Simulation summary

According to HSE, Nb1 O8 Sr6 (space group Fm-3m, cubic) has a density of states within about 0.4 eV of the Fermi level of 0.398 states/eV per atom.
At the GGA-PBEsol level, C21 Hf1 Mo9 W11 (space group P31m, trigonal) shows a density of states within about 0.4 eV of the Fermi level of 0.247 states/eV per atom.
According to optB88-vdW, Ca1 Cu1 O2 (space group P4/mmm, tetragonal) has a density of states within about 0.4 eV of the Fermi level of 0.172 states/eV per atom.
According to rSCAN, the Pb_Bi defect in rhombohedral bismuth (space group R-3m, rhombohedral) (1 in 32) (remark: doubtful) has a density of states within about 0.4 eV of the Fermi level of 0.238 states/eV per atom.